Simulation summary

MoO2Cl2 on θ-TaN(0001) with a full NH layer in place of the next N layer, intact molecule, surface coverage 1.12 nm^-2 / r²SCAN+rVV10 (remark: an idealized termination) / E_def(surface) 0.03 eV / energy cost of distorting the adsorbate from its free geometry to its adsorbed geometry 0.14 eV / E_int between the deformed adsorbate and surface -1.09 eV / change in nonlocal dispersion energy on adsorption -0.31 eV / change in zero-point energy upon adsorption -0.01 eV / highest adsorbate harmonic frequency 950 cm⁻¹
pristine (0001) facet of Ru, ordered monolayer of the thiol C4H10S (R-SH → RS* + ½ H2, R = butyl), 5.29 molecules/nm², 1 per cell / r²SCAN+rVV10 on rev-vdW-DF2 geometries (remark: this kind of calculation missed its lab check; such changes were mostly too negative) / work-function modification Δϕ due to the coating -2.47 eV
reactant complex of the gas-phase abstraction Ni(tmeda)Cl2 + CH3 → Ni(tmeda)Cl + CH3Cl, doublet; tmeda: tetramethylethylenediamine / ωB97X-D3(BJ) (remark: spin-contaminated) / length of the Ni–Cl bond that is cleaved in the reaction 2.23 Å / Ni–Cl Mayer BO (bond cleaved in the reaction) 0.80 / d(C–Cl) for the bond formed by the reaction 2.88 Å / Mayer bond order of the C–Cl bond formed in the reaction 0.03
clean GaN(0001)-2×2 with Ga adatoms, band of the bend of OH bonded to Ga (one mode per cell) at the reacting site after the step H2O(g) → OH* + H* (at an adatom and the nearest rest atom (bare Ga and bare Ga)), 1.0 nm² cell / DFT (PBEsol) (remark: not checked against measurements; the product may have lower forms; rough, from few k-points) / sum of the two in-plane components of the infrared intensity per cell 280 km/mol